Mg₂RhIn₅ (space group Cmcm, No. 63) by r2SCAN → mean atomic volume 22.0 Å3/atom